Q: What does r2SCAN give for Sc6Sn2B [#225]?
A: The permittivity at 633 nm (ε1) is 6.6 and the permittivity at 633 nm (ε2) is 19.

Task: estimate the r2SCAN result for HfAu3 [I4/mmm].
Answer: permittivity at 633 nm (ε1) -3.3 and permittivity at 633 nm (ε2) 14

Q: What does r2SCAN give for cubic Laves phase HfNi2?
A: The permittivity at 633 nm (ε1) is -15 and the permittivity at 633 nm (ε2) is 29.

Task: estimate the r2SCAN result for ZrVPd6 [#123].
Answer: permittivity at 633 nm (ε1) 15 and permittivity at 633 nm (ε2) 40

Task: estimate the r2SCAN+rVV10 result for MgInTe2 [#166].
Answer: permittivity at 633 nm (ε1) 13 and permittivity at 633 nm (ε2) 16

Task: estimate the r2SCAN result for ScZrIn2 [#123].
Answer: permittivity at 633 nm (ε1) 5.1 and permittivity at 633 nm (ε2) 17

Q: What does r2SCAN give for ScMgAuAl [#216]?
A: The permittivity at 633 nm (ε1) is -3.1 and the permittivity at 633 nm (ε2) is 11.

Q: What does r2SCAN give for NdCuSb2 [#129]?
A: The permittivity at 633 nm (ε1) is 4.9 and the permittivity at 633 nm (ε2) is 16.

Task: estimate the r2SCAN result for MnCo2 [#65].
Answer: permittivity at 633 nm (ε1) -3.1 and permittivity at 633 nm (ε2) 23

Q: What does r2SCAN give for LaZn4 [#63]?
A: The permittivity at 633 nm (ε1) is -4.9 and the permittivity at 633 nm (ε2) is 18.

Q: What does r2SCAN+rVV10 give for La4Cu3Bi8 [#115]?
A: The permittivity at 633 nm (ε1) is 6.2 and the permittivity at 633 nm (ε2) is 14.

Task: estimate the r2SCAN result for CaAgIn3 [#11].
Answer: permittivity at 633 nm (ε1) -12 and permittivity at 633 nm (ε2) 28

Q: What does r2SCAN give for VMo [#74]?
A: The permittivity at 633 nm (ε1) is -1.3 and the permittivity at 633 nm (ε2) is 29.

Q: What does r2SCAN give for Ba2LaCu6 [#191]?
A: The permittivity at 633 nm (ε1) is -5.9 and the permittivity at 633 nm (ε2) is 11.

Q: What does r2SCAN+rVV10 give for TiBi4 [#72]?
A: The permittivity at 633 nm (ε1) is -3.0 and the permittivity at 633 nm (ε2) is 29.

Q: What does r2SCAN give for La2C2F [#15]?
A: The permittivity at 633 nm (ε1) is 3.7 and the permittivity at 633 nm (ε2) is 8.8.

Task: estimate the r2SCAN result for ZrFe4Ni [#216].
Answer: permittivity at 633 nm (ε1) -9.0 and permittivity at 633 nm (ε2) 30

Task: estimate the r2SCAN result for Ca3Rh2Pt2Ge4 [#71].
Answer: permittivity at 633 nm (ε1) -3.8 and permittivity at 633 nm (ε2) 15

Task: estimate the r2SCAN result for Ba3Ni(CN)3 [#176].
Answer: permittivity at 633 nm (ε1) 1.9 and permittivity at 633 nm (ε2) 7.9

Task: estimate the r2SCAN result for Hf3Ga3Al2 [#63].
Answer: permittivity at 633 nm (ε1) 6.0 and permittivity at 633 nm (ε2) 23

Q: What does r2SCAN give for Sr2RhIrIn4 [#38]?
A: The permittivity at 633 nm (ε1) is -3.7 and the permittivity at 633 nm (ε2) is 11.

Q: What does r2SCAN give for TbB2C2 [#127]?
A: The permittivity at 633 nm (ε1) is -0.17 and the permittivity at 633 nm (ε2) is 6.3.

Task: estimate the r2SCAN+rVV10 result for La8As4P3S [#166].
Answer: permittivity at 633 nm (ε1) 8.2 and permittivity at 633 nm (ε2) 7.9

Q: What does r2SCAN give for Th7Ni3 [#186]?
A: The permittivity at 633 nm (ε1) is -19 and the permittivity at 633 nm (ε2) is 28.